Ge on Al's site in α-Al2O3 (R-3c) (charge -2, spin 1/2, about C3 symmetry, nucleus: Al with 6 O at 1.86 to 1.97 Å, 3.21 Å from the atom with the most spin) was studied in r2SCAN on HSE06 geometries (remark: this charge is never the stable one; the isotropic part lacks core polarization), where its ²⁷Al Fermi contact coupling A_iso equals -3.93 MHz and its axial part b of the aluminum-27 hyperfine interaction (A∥ = A_iso + 2b) equals 0.52 MHz.